1. GeN4SiZn2 [I-42m, #121]: optB88-vdW (remark: doubtful: it includes the strain energy of another functional's geometry) formation energy -0.56 eV/atom
2. ReSn4 [I4/mmm]: PET-OMat-S (machine-learned potential) formation energy 0.21 eV/atom
3. Ag6ScY3 [Amm2, #38]: PET-MAD-S 1.6 (machine-learned potential) formation energy -0.29 eV/atom
4. Ca2SnTe3 [Immm, #71]: r²SCAN formation energy -1.35 eV/atom
5. Al7PSb6 [I-4m2]: r²SCAN formation energy -0.30 eV/atom
6. STe2Zn3 [C222, #21]: MACE-MPA-0 (machine-learned potential) formation energy -0.39 eV/atom
7. In3PSb2 [P3m1, #156]: rMS-RPBEl formation energy -0.10 eV/atom
8. MgPPt [P-6m2, #187]: optB88-vdW formation energy -0.64 eV/atom